Computed values

We ran HSE06 on an interfacial N dangling bond backed by three Ga, with F added, in HfO<sub>2</sub>/GaN(0001) (interface 2 (HfO<sub>2</sub> on N-polar GaN(000-1)), 1.2 Å into the GaN) (remark: one site in one model; the site was built around H, so may be tight; a lower structure may be missing; the passivant also bonds to other atoms; not checked against measurements) and found that its F binding energy (positive if bound) relative to interstitial F 5.1 Å into GaN, Fermi level at the GaN VBM is 3.41 eV.